According to PET-OMAD-S (machine-learned potential), a neutral Zn-on-Sn antisite (4-fold site) in CaSn2Zn2 [P4/nmm, #129] (30-atom cell, chemical potentials of the pure elements) has a defect formation energy of 0.04 eV.

According to DD-r²SCANH, substitutional Na on the Sr site in strontium yttrium oxide [I41/amd, #141] (1 out of 4) has a calculated gap between filled and empty levels of 0.000 eV, a net spin moment of the cell of 1 μB and a largest spin moment on one atom of 0.119 μB.

According to PBEsol, a neutral He interstitial defect in Br5Fr2NbSe [I4mm, #107] (36-atom cell, chemical potentials of the pure elements) has a defect formation energy of 0.21 eV.

At the HSE06 level, Li substituting for Cu in TiNb3Co7Cu [R3m] (1 in 4) shows a substitution energy of 0.72 eV.

At the RPA@PBEsol level, Fe5Mn [P6/mmm, #191] (remark: doubtful: it includes the strain energy of another functional's geometry) shows an energy of mixing from Fe and Mn in the P6/mmm structure of 69.35 meV/atom.

According to r²SCAN, a neutral C interstitial defect in PdTa3 [Pm-3n, #223] (32-atom host supercell) has a largest shift of a host atom of 0.410 Å.

According to HSE12s+SOC, the (001) surface of Te [Pm-3m] (9.5 Å film) (remark: doubtful: it includes the strain energy of another functional's geometry) has a surface energy of 0.11 J/m².

According to BEEF-vdW, Au4Cu2Zn3 [C2/m, #12] (remark: doubtful: it includes the strain energy of another functional's geometry) has an energy of formation of -0.10 eV per atom.